At the DFT (r2SCAN) level, an isolated Mo solute atom in Cu4MgY (space group F-43m, No. 216) (remark: it replaces Cu; with a chemical potential of -0.24 eV for the replaced atom) shows an enthalpy of solution from the pure element of 1.40 eV.

According to DFT (r2SCAN), an isolated La solute atom in Cu3Sn (space group P6_3/mmc, No. 194) (remark: it replaces Sn; with a chemical potential of 0.0 eV for the replaced atom) has an enthalpy of solution from the pure element of 0.01 eV.

According to DFT (r2SCAN), a dilute Pt solute in B20 CoSi (space group P213) (remark: it replaces Co; with a chemical potential of -0.71 eV for the replaced atom) has an enthalpy of solution from the pure element of -0.21 eV.

According to DFT (r2SCAN), dilute substitutional scandium on the tungsten site in tungsten semicarbide (space group Pbcn, No. 60) (remark: with a chemical potential of 0.0 eV for the replaced atom) has an enthalpy of solution from the pure element of -1.54 eV.

At the DFT (r2SCAN) level, an isolated Ga solute atom in dicobalt silicide (space group Pnma, No. 62) (remark: it replaces Si; with a chemical potential of -0.96 eV for the replaced atom) shows an enthalpy of solution from the pure element of 0.19 eV.

At the DFT (r2SCAN) level, a dilute P solute in La3In4Ge (space group I4/mcm) (remark: it replaces Ge; with a chemical potential of -0.89 eV for the replaced atom) shows an enthalpy of solution from the pure element of -2.34 eV.

According to DFT (r2SCAN), dilute substitutional fluorine on the sulfur site in famatinite Cu3S4Sb (space group I-42m, No. 121) (remark: with a chemical potential of 0.0 eV for the replaced atom) has an enthalpy of solution from the pure element of -2.03 eV.

According to DFT (r2SCAN), a dilute Sb solute in Y3Rh2Si3 (space group Cmcm) (remark: it replaces Si; with a chemical potential of -1.31 eV for the replaced atom) has an enthalpy of solution from the pure element of -1.72 eV.